{"formula": "Ca4Mg4SiGe3", "sg": "I4mm", "xc": "r²SCAN", "ΔH_mix relative to CaMgGe (P4/nmm) and CaMgSi (P4/nmm) [meV per atom]": -0.031}